Calculated properties

## trigonal TiPdTe<sub>4</sub> (P-3m1, No. 164), neutral Ti on the Pd site, vs. pure elements, 24 atoms/cell
DFT-HSE06 results
remark: doubtful: it includes the strain energy of another functional's geometry
formation energy: -0.84 eV

## rhombohedral Mg<sub>2</sub>CdZn<sub>5</sub>O<sub>8</sub> (R3m, No. 160), neutral Cd self-interstitial, vs. pure elements, 48 atoms/cell
r2SCAN+D3(BJ)-ATM results
formation energy: 3.33 eV

## monoclinic Al<sub>3</sub>PAs<sub>2</sub> (C2, No. 5), neutral vacancy on the P sublattice, vs. pure elements, 48 atoms/cell
r2SCAN+rVV10 results
remark: doubtful: it includes the strain energy of another functional's geometry
formation energy: 4.67 eV

## tetragonal AgAlSiTe<sub>4</sub> (I-4, No. 82), neutral Al on the Si site, vs. pure elements, 35 atoms/cell
optB88-vdW results
remark: doubtful: it includes the strain energy of another functional's geometry
formation energy: -0.68 eV

## Hf<sub>4</sub>ZrSTe<sub>9</sub>, neutral vacancy on the Te sublattice (site 7 of 9) in a sheet, vs. pure elements, 30 atoms/cell
PET-MAD-S 1.6 (machine-learned potential) results
formation energy: 2.42 eV

## orthorhombic HfIr<sub>6</sub>Ga<sub>5</sub> (Immm, No. 71), neutral Ir on the Ga site (next to 4 Ga, 2 Hf and 8 Ir), vs. pure elements, 24 atoms/cell
DFT-PBEsol results
formation energy: 2.46 eV

## rhombohedral Ga<sub>3</sub>Al<sub>2</sub>P<sub>2</sub>Sb<sub>3</sub> (R3m, No. 160), neutral Ga on the Al site (next to 3 P and 1 Sb), vs. pure elements, 30 atoms/cell
r2SCAN+SOC results
remark: doubtful: it includes the strain energy of another functional's geometry
formation energy: 0.39 eV

## Ba2AuGa3Ge4 (P-4m2), neutral Ga vacancy (5-fold site), 40-atom cell, from the pure elements
DFT-HSE06 results
remark: doubtful: it includes the strain energy of another functional's geometry
formation energy: 1.22 eV